tetragonal Pb4GeTe5 in I4/mmm, tetragonal
functional: r2SCAN meta-GGA
hole mass (harmonic mean over directions): 0.108 m_e

monoclinic TeSe3O8 in C2, monoclinic
functional: r2SCAN meta-GGA
hole mass (harmonic mean over directions): 2.458 m_e
highest zone-centre vibration of the computed cell: 872.9 cm⁻¹

trigonal SrMgS2O8 in P-3m1, trigonal
functional: r2SCAN meta-GGA
remark: doubtful
hole mass (harmonic mean over directions): 2.375 m_e

trigonal In5AlP4As2 in P3m1, trigonal
functional: r2SCAN meta-GGA
hole mass (harmonic mean over directions): 0.216 m_e

Mg2ZnCdTi2O8 in Imm2
functional: r2SCAN meta-GGA
hole mass (harmonic mean over directions): 0.962 m_e

Cs2PoI6 in I4/m
functional: DFT (PBEsol)
remark: doubtful
hole mass (harmonic mean over directions): 0.992 m_e

rhombohedral Sc4InAl2N7 in R3m, rhombohedral
functional: r2SCAN meta-GGA
hole mass (harmonic mean over directions): 0.655 m_e

orthorhombic ordered Al0.75In0.25P0.25As0.25Sb0.5 in Amm2, orthorhombic
functional: DFT (PBEsol)
hole mass (harmonic mean over directions): 0.171 m_e
shear modulus (Hill average): 31.29 GPa
Young's modulus (Hill average): 80.08 GPa
Poisson's ratio (Hill average): 0.280
Vickers hardness (empirical estimate): 4.724 GPa

trigonal NaLi2ScP2 in P-3m1, trigonal
functional: r2SCAN meta-GGA
hole mass (harmonic mean over directions): 0.366 m_e

rhombohedral BaP2B2O7 in R-3m, rhombohedral
functional: r2SCAN meta-GGA
hole mass (harmonic mean over directions): 2.081 m_e

tetragonal CsNaCdSnS4 in I-4, tetragonal
functional: DFT (PBEsol)
hole mass (harmonic mean over directions): 0.953 m_e
shear modulus (Hill average): 11.58 GPa
Young's modulus (Hill average): 30.46 GPa
elastic constant C11: 57.59 GPa
elastic constant C12: 28.60 GPa

rhombohedral SrLaAsS in R3m, rhombohedral
functional: r2SCAN meta-GGA
hole mass (harmonic mean over directions): 0.628 m_e

trigonal CsScGeBr6 in P312, trigonal
functional: AM05
remark: doubtful
hole mass (harmonic mean over directions): 5.832 m_e

orthorhombic LiRhF4 in Cmmm, orthorhombic
functional: r2SCAN+D3(BJ)
remark: doubtful
hole mass (harmonic mean over directions): 4.066 m_e

orthorhombic Cs2NaInBr3Cl3 in Fmm2, orthorhombic
functional: DFT (PBEsol)
remark: doubtful
hole mass (harmonic mean over directions): 1.154 m_e

orthorhombic KLi2F3 in Immm, orthorhombic
functional: DFT (PBEsol)
hole mass (harmonic mean over directions): 2.312 m_e
shear modulus (Hill average): 27.49 GPa
Young's modulus (Hill average): 69.94 GPa
Poisson's ratio (Hill average): 0.272
longitudinal speed of sound in a polycrystal: 5.749 km/s

rhombohedral TlVF6 in R-3m, rhombohedral
functional: DFT (PBEsol)
hole mass (harmonic mean over directions): 1.190 m_e
shear modulus (Hill average): 7.12 GPa
Young's modulus (Hill average): 18.88 GPa
elastic constant C11: 31.40 GPa
elastic constant C12: 14.86 GPa

monoclinic ordered LiAlS0.5Se1.5 in C2, monoclinic
functional: DFT (PBEsol)
hole mass (harmonic mean over directions): 0.595 m_e
shear modulus (Hill average): 18.06 GPa
Young's modulus (Hill average): 47.29 GPa
Poisson's ratio (Hill average): 0.309
longitudinal speed of sound in a polycrystal: 4.534 km/s

tetragonal InBiV2O8 in I-4m2, tetragonal
functional: mBEEF
hole mass (harmonic mean over directions): 1.365 m_e

rhombohedral Ag3LuBr6 in R3, rhombohedral
functional: r2SCAN meta-GGA
remark: doubtful
hole mass (harmonic mean over directions): 1.942 m_e

tetragonal Sr3PtO4 in I4/mmm, tetragonal
functional: DFT (PBEsol)
remark: doubtful
hole mass (harmonic mean over directions): 2.031 m_e

orthorhombic Sc3InYN5 in Imm2, orthorhombic
functional: r2SCAN+SOC
hole mass (harmonic mean over directions): 0.464 m_e

rhombohedral Al4BAs5 in R3m, rhombohedral
functional: optB88-vdW
hole mass (harmonic mean over directions): 0.151 m_e

orthorhombic AsNbO4 in Cmc2_1, orthorhombic
functional: DFT (PBEsol)
remark: doubtful
hole mass (harmonic mean over directions): 1.932 m_e